DFT results

Within r2SCAN meta-GGA, Hf4Ir2Pd2Sn2SbAs in Pm is found to have a volume per atom of 18.6 Å³ per atom.

W2MnKO8 in P-1, #2 was studied in r2SCAN+U, where its maximum local moment m_max equals 3.32 Bohr magnetons, its magnetic polarization J equals 0.00 T and its ferromagnetic stabilization energy relative to the lowest competing magnetic order equals -6 meV per magnetic atom.